Calculated properties

Calculations on BaGeSe2 [Pmc21] (at 300 K) with r2SCAN+rVV10 yield a 50% thermal conductivity accumulation frequency at 100 nm grain size of 48 1/cm and a 90% thermal conductivity accumulation frequency at 100 nm grain size of 107 1/cm.
Calculations on BCAO (BaCo2(AsO4)2) [R-3, #148] (300 K) with r2SCAN+U yield a 50% thermal conductivity accumulation frequency at 100 nm grain size of 73 1/cm and a 90% thermal conductivity accumulation frequency at 100 nm grain size of 231 1/cm.
Calculations on SrGeSeO6 [P312] (at 600 K) with DFT-r2SCAN yield a 50% thermal conductivity accumulation frequency at 100 nm grain size of 95 1/cm and a 90% thermal conductivity accumulation frequency at 100 nm grain size of 322 1/cm.
With r2SCAN+rVV10, we obtain for CsSmS2 [R-3m] (at 300 K) a 50% thermal conductivity accumulation frequency at 100 nm grain size of 58 1/cm and a 90% thermal conductivity accumulation frequency at 100 nm grain size of 118 1/cm.
Calculations on MgGaRhO4 [P4122] (at 600 K) with DFT-r2SCAN yield a 50% thermal conductivity accumulation frequency at 100 nm grain size of 90 1/cm and a 90% thermal conductivity accumulation frequency at 100 nm grain size of 175 1/cm.
Calculations on RbBS3 [P21/c, #14] (300 K) with DFT-r2SCAN yield a 50% thermal conductivity accumulation frequency at 100 nm grain size of 65 1/cm and a 90% thermal conductivity accumulation frequency at 100 nm grain size of 259 1/cm.
With r2SCAN+rVV10, we obtain for RbHoSe2 [R-3m] (at 600 K) a 50% thermal conductivity accumulation frequency at 100 nm grain size of 56 1/cm and a 90% thermal conductivity accumulation frequency at 100 nm grain size of 110 1/cm.
With DFT-r2SCAN, we obtain for MgTiIrGa [F-43m, #216] (300 K) a 50% thermal conductivity accumulation frequency at 100 nm grain size of 60 1/cm and a 90% thermal conductivity accumulation frequency at 100 nm grain size of 137 1/cm.
Calculations on Pd(BF4)F [P4/n] (at 300 K) with DFT-r2SCAN yield a 50% thermal conductivity accumulation frequency at 100 nm grain size of 59 1/cm and a 90% thermal conductivity accumulation frequency at 100 nm grain size of 198 1/cm.
With DFT-r2SCAN, we obtain for Dy3GaO6 [Cmc21, #36] (300 K) a 50% thermal conductivity accumulation frequency at 100 nm grain size of 65 1/cm and a 90% thermal conductivity accumulation frequency at 100 nm grain size of 186 1/cm.
With r2SCAN+U, we obtain for CoPdTeO6 [P-31c, #163] (600 K) a 50% thermal conductivity accumulation frequency at 100 nm grain size of 100 1/cm and a 90% thermal conductivity accumulation frequency at 100 nm grain size of 249 1/cm.